Calculated properties

Task: estimate the DFT-PBEsol result for perovskite SrTiO3 with 3 Ba for Sr in 4 formula units (lowest arrangement found, (111) film at 0% biaxial strain, space group Pm, pseudocubic axes a ≤ b ≤ c, single domain at 0 K and fixed strain) (remark: the same calculation in r2SCAN+rVV10 missed its lab check; for one orientation of the dopants; seems to include a switch that may be irreversible; the cell is polar, so this may be a frozen ferroelectric's response; omits the quantum motion that keeps real SrTiO3 non-polar).
Answer: relative permittivity normal to the film between −1 and +1 MV/cm 186, induced OOP polarization at 1 MV/cm (dielectrically stiffer sense) 7.84 μC/cm2 and electrostatic energy density stored at 1 MV/cm in the dielectrically stiffer direction along the film normal 3.93 J/cm³

Task: estimate the DFT-PBEsol result for perovskite CaTiO3 with 1 Ti replaced by Al and 1 O by F in a supercell of 8 formula units (lowest arrangement found, stress-free, space group P1, pseudocubic axes a ≤ b ≤ c, single domain at 0 K and fixed strain) (remark: the same calculation in r2SCAN+rVV10 missed its lab check; seems to include a switch that may be irreversible; the cell is polar, so this may be a frozen ferroelectric's response; r2SCAN+rVV10 overestimates undoped CaTiO3's permittivity).
Answer: c-axis large-signal dielectric constant κ for a ±1 MV/cm field swing 157, ΔPc at 1 MV/cm (E ∥ c, stiffer sense) 8.27 μC/cm2, stored energy per unit volume at 1 MV/cm applied along c in the stiffer sense 3.43 J/cm³, change in c-axis polarization on applying 1 MV/cm along c with the softer polarity 19.35 μC/cm2 and Wst at 1 MV/cm (field along the softer of ±c) 6.55 J/cm³

Q: What does DFT (LDA) give for LaScO3 perovskite ((001) film at +1% biaxial strain, space group P21/m, pseudocubic axes a ≤ b, single domain at 0 K and fixed strain) (remark: not checked against measurements)?
A: The relative permittivity normal to the film between −1 and +1 MV/cm is 28.7, the through-thickness polarization induced by a 1 MV/cm field is 2.45 μC/cm2 and the out-of-plane Wst at 1 MV/cm is 1.23 J/cm³.

Q: What does r2SCAN+rVV10 with PBEsol's Born charges and ε∞ give for the Sr5Ti4O13 member of the Ruddlesden-Popper homologous series ((001) film clamped to the lattice of SrVO3, space group Ccce, the ideal Ruddlesden-Popper cell's axes a ≤ b, single domain at 0 K and fixed strain) (remark: this method missed its lab check)?
A: The relative permittivity normal to the film between −1 and +1 MV/cm is 69.6, the through-thickness polarization induced by a 1 MV/cm field is 6.07 μC/cm2 and the out-of-plane Wst at 1 MV/cm is 3.01 J/cm³.

Task: estimate the DFT (LDA) result for LaInO3 perovskite (stress-free, space group Pnma, pseudocubic axes a ≤ b ≤ c, single domain at 0 K and fixed strain) (remark: not checked against measurements).
Answer: a-axis large-signal dielectric constant κ for a ±1 MV/cm field swing 28.4, ΔPa at E = 1 MV/cm 2.43 μC/cm2 and energy-storage density W at E = 1 MV/cm (E ∥ a) 1.21 J/cm³

Task: estimate the DFT-PBEsol result for the anatase polymorph of TiO2 with substitution of 1 Ti by Ba and 2 O by F in every 8 formula units (lowest arrangement found, stress-free, space group P-42m, the ideal anatase cell's axes a ≤ b, single domain at 0 K and fixed strain) (remark: the same calculation in r2SCAN+rVV10 missed its lab check).
Answer: effective k value along b over ±1 MV/cm 49.8, field-induced polarization along b at 1 MV/cm 4.32 μC/cm2 and charged energy density for a b-axis field of 1 MV/cm 2.13 J/cm³

Q: What does r2SCAN+rVV10 with PBEsol's Born charges and ε∞ give for rutile TiO2 with 2 Ga for Ti and 1 O vacancy in 8 formula units (lowest arrangement found, (110) film clamped to the lattice of IrO2, space group P1, the ideal rutile cell's axes a ≤ b, single domain at 0 K and fixed strain) (remark: this method missed its lab check; for one orientation of the dopants; the cell is polar, so this may be a frozen ferroelectric's response; undoped rutile TiO2 comes out much too soft)?
A: The relative permittivity normal to the film between −1 and +1 MV/cm is 84.5, the induced OOP polarization at 1 MV/cm (dielectrically stiffer sense) is 6.06 μC/cm2 and the electrostatic energy density stored at 1 MV/cm in the dielectrically stiffer direction along the film normal is 2.93 J/cm³.

Q: What does DFT (LDA) give for the Sr2HfO4 member of the Ruddlesden-Popper homologous series (stress-free, space group P42/ncm, the ideal Ruddlesden-Popper cell's axes a ≤ b, single domain at 0 K and fixed strain) (remark: not checked against measurements)?
A: The effective k value along b over ±1 MV/cm is 22.3, the field-induced polarization along b at 1 MV/cm is 1.88 μC/cm2 and the charged energy density for a b-axis field of 1 MV/cm is 0.94 J/cm³.